formula & space group & case & theory & result \\
\hline
ordered Ge$_{0.75}$Si$_{0.25}$O$_2$ & P2/m & chlorine incorporated on the oxygen sublattice (site 4 of 4), 6.25% Cl doping & r2SCAN & unit cell dimension a 4.517 angstrom; length of lattice vector b 2.869 angstrom; c 9.197 angstrom; average distance from the dopant site to its 3 nearest neighbors 2.332 angstrom; volume change per atom 10.73 % \\
NiPt & R-3m & (10-10) surface, 6.2 Å film & LDA & surface formation energy 2.5 J/m² \\
In$_2$ScAlN$_4$ & P2/m & - & PBE & calculated density 6.421 g/cm3; mean nearest-neighbour distance 2.206 angstrom; unit cell dimension a 5.528 angstrom; length of lattice vector b 3.204 angstrom; c 5.536 angstrom; β (conventional cell) 109.4 ° \\
Sc$_2$Y$_2$AlN$_5$ & R3m & neutral scandium vacancy (site 1 of 2), 30-atom simulation cell & PBEsol & mean radial displacement of the defect's first coordination shell (positive outward) 0.163 angstrom; maximum host-atom displacement 0.166 angstrom \\